Calculated properties

| crystal | space group | functional | result |
|---|---|---|---|
| ThSiTe | I4/mmm | r2SCAN+rVV10 | bare Drude plasma energy 3.18 eV; minimum unscreened plasma energy over polarizations 1.66 eV; first (lowest) plasmon energy 1.18 eV; width of the transparent region above the plasmon frequency 0.00 eV; solar energy absorption of an opaque layer 55 %; daylight transmittance of a 10 nm film 34 % |
| Ca3Rh2Sb3 | Cmcm, #63 | DFT (r2SCAN) | bare Drude plasma energy 3.03 eV; minimum unscreened plasma energy over polarizations 2.33 eV; first (lowest) plasmon energy 14.27 eV; solar energy absorption of an opaque layer 54 %; daylight transmittance of a 10 nm film 37 %; spectral width of the hyperbolic regime 0.00 eV |